Computed values

Compound	Space group	Method	Energy of mixing from InP and AlP in the P63mc structure [meV/atom]
ordered Al0.5In0.5P	Cm	PET-OMAD-S (machine-learned potential)	1.787